Simulation summary

Within RPBE//rev-vdW-DF2, an adlayer of atomic F on Cu(111) (0.9 nm² cell) is found to have an adlayer formation energy per adsorbate at 15.5/nm², with gas-phase F$_{2}$ as the reference state of -1.85 eV and an adlayer formation energy per adsorbate at 17.7/nm², with gas-phase F$_{2}$ as the reference state of -1.62 eV.
Within ωB97X-D3(BJ), gaseous Al(vinyl) (name: vinylaluminium) is found to have a Hirshfeld charge q(Al) of 0.23 e and a total Hirshfeld charge on the vinyl (C2H3) moiety of -0.23 e.
Within hybrid DFT (HSE06), a Sc substitutional on Si in β-trisilicon tetranitride (P6$_{3}$/m, hexagonal) (remark: a charge may not be stable; the carriers may be the host's own; a further charge may be stable; not checked against measurements) is found to have a lowest thermodynamically stable charge state of -3 e.
Within HSE06 on r²SCAN geometries, an In atom (neighbours O at 2.03, 2.08, 2.11 and 2.21 Å; nearest metal Ga at 2.95 Å; 2.33 Å from the defect) at an O vacancy (charge +1; the missing O was bonded to 1 In and 2 Ga; nearest metals Ga at 2.2 Å, In at 2.3 Å, Ga at 2.9 Å, In at 2.9 Å and Zn at 3.6 Å) in amorphous-phase InGaZnO$_{4}$ (remark: a learned potential made the glass; this form is never the stable one in HSE06) is found to have a l = 0 component of the spin population in the atom's PAW augmentation sphere of 0.068 electrons, a p-projected spin density integrated over the atomic PAW sphere of 0.055 electrons and a n$_{d}$↑ − n$_{d}$↓ in the atom's PAW sphere of 0.019 electrons.
gaseous pyrrolidine was studied in binary-encounter-Bethe (BEB) theory on Hartree-Fock orbitals with an ωB97M-V threshold (remark: not checked against measurements), where its ⟨σ$_{ion}$ v⟩ for Maxwellian electrons at kT_e = 2 eV equals 2.7e-16 m³/s, its ⟨σ$_{ion}$ v⟩ for Maxwellian electrons at kT_e = 3 eV equals 2.2e-15 m³/s, its ⟨σ$_{ion}$ v⟩ for Maxwellian electrons at kT_e = 5 eV equals 1.5e-14 m³/s and its ⟨σ$_{ion}$ v⟩ for Maxwellian electrons at kT_e = 10 eV equals 8e-14 m³/s.
AlB2-type MgB2 (P6/mmm) (r2SCAN structure) was studied in hybrid DFT (HSE06), where its Fermi velocity averaged over the Fermi surface equals 10.3 ×10⁵ m/s.
cobalt disilicide (Fm$\bar{3}$m, cubic) (fluorite structure, [100] tension at a constant hydrostatic pressure of 4 GPa, other stress components relaxed, stress and strain relative to the hydrostatic state) was studied in DFT (r2SCAN) (remark: run without spin, though a magnetic state lies lower at the highest stress; past the first instability in r2SCAN), where its lateral strain in the [010] direction at 45% elongation equals -9.5 %, its lateral strain in the [010] direction at 47.5% elongation equals -9.7 %, its lateral strain in the [010] direction at 50% elongation equals -9.9 %, its lateral strain in the [010] direction at 52.5% elongation equals -10.1 %, its lateral strain in the [010] direction at 55% elongation equals -10.3 % and its lateral strain in the [010] direction at 57.5% elongation equals -10.4 %.
antipolar orthorhombic (Pbca) Hf0.5Zr0.5O2 with La on 6.25% of the cation sites and compensating vacancies on 1.56% of the O sites (clamped to the polar phase's (001) plane at -3% biaxial strain, in its own lowest orientation, one quasi-random Hf15Zr15La2O63 cell) was studied in DFT (LDA) (remark: not checked against measurements), where its energy referenced to the polar Pca21 film equals -76.1 meV per formula unit.
Within DFT-PBEsol, RP-phase Sr$_{2}$TiO$_{4}$ with 2 Pb_Sr per 4 f.u. (lowest arrangement found, stress-free, space group P-1, the ideal Ruddlesden-Popper cell's axes a ≤ b) (remark: the same calculation in PBEsol on the r2SCAN+rVV10 structure missed its lab check) is found to have an ion-clamped dielectric constant in the a direction of 5.90, a clamped-ion permittivity along the b axis of 5.76 and an electronic (ion-clamped) permittivity along c of 5.37.
a-InGaZnO (In:Ga:Zn = 1:1:4) with one O atom replaced by N (at an O site with original bond lengths of 1.91, 1.95 and 1.96 Å (Zn–O) and 2.18 Å (In–O)) was studied in DFT (r2SCAN) (remark: a learned potential made the glass; not checked against measurements, and a related check on crystals missed; a single hole may be bound too weakly; one site in one model), where its trap depth E$_{c}$ − E$_{t}$ (0/+1) equals 0.97 eV and its trap level E$_{t}$ − E$_{v}$ (0/+1) equals 0.25 eV.
Within DFT (r2SCAN), H interstitial in 1:3:6 (In:Ga:Zn) amorphous In-Ga-Zn oxide (mean value for oxygen positions surrounded by 1 In, 2 Ga and 1 Zn) (remark: a learned potential made the glass; not checked against measurements) is found to have a site energy relative to the O-site mean in charge state +1 of 0.25 eV.
the gas-phase reaction CF3CHO → CF2CO + HF was studied in RPBE//PBE0-D3(BJ) (remark: not checked against measurements), where its molar reaction enthalpy at 298 K equals 150.6 kJ mol⁻¹.
The reaction Si-N + H2O → Si-OH + H-N of one molecule with one Si-N bond in hydrogenated amorphous silicon carbon nitride (SiCN:H) with 21 at.% H (model composition Si$_{46}$N$_{32}$C$_{26}$H$_{28}$) (arithmetic mean across 3 typical bonds) was studied in r²SCAN+rVV10 (remark: barely checked against measurements; the glass is a bond-switching model; this glass's gap and easiest reactions may be those of defects; probably about 0.2 eV too low, to judge by coupled cluster on molecules; many such bonds gave no path; at some sites the attacked bond doesn't fully break; at some sites a higher saddle may lie on the way), where its saddle-point energy (isolated molecule + pristine glass taken as zero) equals 1.59 eV.
Within PBEsol ΔSCF on HSE06 geometries, an O atom (bonded to 3 Al at 1.73 to 1.93 Å; 2.2 Å from the defect's centre; 2.3 Å into the amorphous Al2O3 from the interface) at an O vacancy (charge +2; 0.4 Å into the amorphous Al2O3 from the interface) in a stack of bilayer of a-Al$_{2}$O$_{3}$ on top of a-InGaZnO$_{4}$ (remark: atoms' shifts narrowly missed their lab check; one small model of the interface; includes a wider rearrangement of the stack; atoms move off their sites) is found to have an O 1s core-level shift relative to the same atom in the defect-free structure of 0.76 eV, an initial-state part of the defect-induced O 1s BE shift (same atom, with vs. without the defect) of 0.70 eV and a final-state (screening) contribution to the O 1s binding energy shift relative to the same atom in the defect-free structure of 0.06 eV.
Ca3Tl5 (Cmcm) (axes b < a < c) was studied in DFT (r2SCAN), where its a equals 10.306 Å, its cell length b equals 8.294 Å and its cell parameter along the c axis equals 10.697 Å.
an isolated system of one neutral oxygen atom and one neutral chlorine atom (most stable electronic state found, E = 0 for the dissociated atoms) was studied in scalar-relativistic r²SCAN (remark: not checked against measurements), where its pair potential V(r) at r = 0.1 Å equals 10137.8 eV, its pair potential V(r) at r = 0.125 Å equals 7122.1 eV, its pair potential V(r) at r = 0.15 Å equals 5265.8 eV, its pair potential V(r) at r = 0.2 Å equals 3141.0 eV, its pair potential V(r) at r = 0.25 Å equals 1990.0 eV and its pair potential V(r) at r = 0.3 Å equals 1316.3 eV.
AlH2Br adsorbed on Al/Sc-terminated Al3Sc(111) was studied in rev-vdW-DF2 (remark: some starts fell apart, so it may be short-lived), where its shortest bond from adsorbate Al to surface Al equals 2.64 Å, its nearest surface Sc distance from adsorbate Al equals 3.10 Å, its nearest surface Sc distance from adsorbate Br equals 2.76 Å, its nearest surface Al distance from adsorbate H equals 1.81 Å, its internal Al-Br bond length of the adsorbate equals 2.43 Å and its largest Al-H bond length inside the adsorbate equals 1.73 Å.
an isolated system of one neutral boron atom and one neutral yttrium atom (most stable electronic state found, E = 0 for the dissociated atoms) was studied in scalar-relativistic MP2 (remark: not checked against measurements), where its pair potential V(r) at r = 0.9 Å equals 62.12 eV, its pair potential V(r) at r = 1 Å equals 37.76 eV, its pair potential V(r) at r = 1.1 Å equals 22.94 eV, its pair potential V(r) at r = 1.2 Å equals 14.03 eV, its pair potential V(r) at r = 1.3 Å equals 8.598 eV and its pair potential V(r) at r = 1.4 Å equals 5.116 eV.
Within r²SCAN on r²SCAN+rVV10 geometries, a C atom (in C3H8N; bonded to 2 H, N and C) of the adsorbed product of the step Si-H* + Hf(NEtMe)4 → Si-NEtMe* + HfH(NEtMe)3 on Si(100)-(2×1):H with H–Si–Si–H dimers (surface concentration Γ = 0.85 nm⁻²) (remark: the product may have lower forms) is found to have a Q$_{Bader}$ of C (ground state) of 0.37 e, a Bader atomic charge q(C) in the core-hole final state, hole charge counted of -0.75 e and a ΔN$_{Bader}$ of the adsorbate (core-hole state minus ground state, overestimates charge transfer) of 0.18.
aniline adsorbed on Ge(100)-(2×1), with one OH and one H on each dimer, and every OH on the same side of the row (coverage 0.78 per nm², intact) was studied in r²SCAN+rVV10, where its sum of the net atomic Bader charges over the adsorbate equals 0.04 e and its vacuum level shift upon adsorption equals -0.23 eV.
HNO⁺ → NH⁺ + O (gas phase) was studied in ωB97M-V//ωB97X-D3(BJ) (remark: not checked against measurements; a ground state's spin is unsure), where its fragmentation energy at 0 K equals 8.43 eV.
V_O with added H near the a-Al$_{2}$O$_{3}$/a-InGaZn$_{4}$O$_{7}$ interface (d$_{int}$ = 0.1 Å (in a-Al$_{2}$O$_{3}$, from interface #1)) was studied in DFT (r2SCAN) (remark: one site in one model; shallow levels aren't counted; the passivant doesn't stay bonded at the defect; a nearby site is lower; a lower state of another sort isn't counted; includes a wider rearrangement of the stack), where its energetically favored charge state with the Fermi level at the top of the valence band of amorphous InGaZn$_{4}$O$_{7}$ equals 3 e and its thermodynamically stable charge state for E$_{F}$ at the a-InGaZn$_{4}$O$_{7}$ CBM equals 1 e.
Within r²SCAN on HSE06 geometries, a W substitutional on Ga in monoclinic gallium sesquioxide (charge +2, spin 1/2, on the Ga site with 6 O at a mean 2.00 Å, about Cs symmetry, nucleus: Ga with 4 O at 1.82 to 1.89 Å, 3.38 Å from the atom with the most spin, mean of 2 alike) (remark: the isotropic part lacks core polarization; in a test radical the isotropic part was over 25% off the all-electron value) is found to have a ⁶⁹Ga isotropic hyperfine coupling of 93.2 MHz and a ⁶⁹Ga anisotropic hyperfine parameter b (A∥ = a + 2b) of 3.66 MHz.
Within harmonic transition-state theory on r²SCAN+rVV10//rev-vdW-DF2, the reaction SiH2CH3* → SiHCH3* + H* on Si-terminated tetragonal WSi2(112) (remark: the same calculation in rev-vdW-DF2 missed its lab check on barriers; the saddle has no imaginary mode on a rigid slab) is found to have a log10 of the forward rate constant in s⁻¹ at 200 °C of 10.4, a log10 of the forward rate constant in s⁻¹ at 300 °C of 10.6, a log10 of the forward rate constant in s⁻¹ at 400 °C of 10.8 and a log10 of the reverse rate coefficient in s⁻¹ per surface site at 300 °C, for unit coverages of the reacting species of 6.7.
Within DFT (r2SCAN), ordered Al-for-Ga substitution (1 per 4 Ga sites) in gallium monoarsenide (F$\bar{4}$3m, cubic) (cell formula Ga$_{3}$AlAs$_{4}$, SG P$\bar{4}$3m, charge 0, shear plane (111), shear direction [11$\bar{2}$], other σ$_{ij}$ = 0) is found to have a volume strain ε$_{V}$ under 1.4% applied shear strain of 0.0 %, a volume strain ε$_{V}$ under 3.5% applied shear strain of 0.0 %, a volume strain ε$_{V}$ under 7% applied shear strain of -0.1 %, a volume strain ε$_{V}$ under 10.5% applied shear strain of -0.2 %, a volume strain ε$_{V}$ under 14% applied shear strain of -0.4 % and a volume strain ε$_{V}$ under 17.5% applied shear strain of -0.7 %.
Within LAK on r²SCAN geometries, an O atom (bonded to 4 In; 3.21 Å from the defect) at interstitial H (charge -1; as a hydroxyl; nearest metals In at 2.4 Å, In at 2.5 Å, In at 2.6 Å, In at 2.8 Å and In at 3.1 Å) in amorphous In2O3 (remark: such values missed their lab check; a learned potential made the glass; the structure isn't a minimum in HSE06; metals trap two of the electrons, and in HSE06 such forms are almost never as stable as charge +1; includes a lasting rearrangement of the glass) is found to have a C_Q (e²qQ/h) of ¹⁷O of -1.52 MHz.
Within HSE06 on r²SCAN geometries, an In atom (bonded to 5 O; 3.95 Å from the defect) at interstitial H (charge -1; as a hydroxyl; nearest metals Zn at 2.4 Å, Zn at 2.4 Å, Zn at 2.6 Å, In at 2.9 Å and In at 3.0 Å) in amorphous In-Ga-Zn oxide (In:Ga:Zn = 2:1:2) (remark: such values missed their lab check, which had only other elements; a learned potential made the glass; it may ionize in a larger cell; metals trap two of the electrons, and in HSE06 such forms are almost never as stable as charge +1; includes a lasting rearrangement of the glass) is found to have a ¹¹⁵In quadrupolar coupling constant C_Q of -294 MHz.
Within HSE06 on r²SCAN geometries, an O atom (bonded to 1 Ga and 3 Zn; 3.43 Å from the defect) at an O vacancy (charge 0; the missing O was bonded to 1 Ga and 2 Zn; nearest metals Ga at 1.5 Å, Zn at 1.6 Å, Zn at 2.0 Å, Ga at 3.1 Å and Zn at 3.6 Å) in amorphous Ga-Zn oxide (Ga:Zn = 1:2) (remark: such values missed their lab check; a learned potential made the glass) is found to have a C_Q (e²qQ/h) of ¹⁷O of -1.86 MHz.
The band of the O-H stretch of hydrogen-bonded OH bonded to two Al (the higher in wavenumber of 2 such; one mode per cell) at the reacting site after the step O-H* + Hf(MeCp)2Me(OMe) → O-Hf(MeCp)2(OMe)* + CH4 on α-Al$_{2}$O$_{3}$(0001) (hydroxylated, bridging OH: 15.3 nm⁻²) (1.4 nm² per periodic cell) was studied in DFT-PBEsol (remark: the product may have lower forms), where its bond length averaged over the stretching bonds equals 0.979 Å.
Within ωB97X-D3(BJ), gaseous MoCl3(NEtMe) (name: trichloro(ethylmethylamido)molybdenum) is found to have a vibrational zero-point energy of 3.140 eV.
Within DFT (r2SCAN), Cu on Ru's site in Ru2Al3 (I4/mmm) is found to have a relaxation volume in a 245-site supercell of -0.1 Å³, a shortest defect–Al distance of 2.58 Å and a distance of the Cu defect atom from the centre of its site of 0.07 Å.
Within DFT (r2SCAN), a Li substitutional on Hf in m-hafnium(IV) oxide (μ$_{tot}$(q = -2) = 1 μB, μ$_{tot}$(q = -3) = 0 μB) (remark: one charge is never the lowest (negative U); the host also self-traps holes; from an extrapolated curve; such barriers missed their lab check, and real ones can be far lower) is found to have a classical hole capture barrier at charge -3 from the configuration coordinate diagram of 0.00 eV and a Marcus barrier height for hole trapping at the defect with charge -3 of 0.02 eV.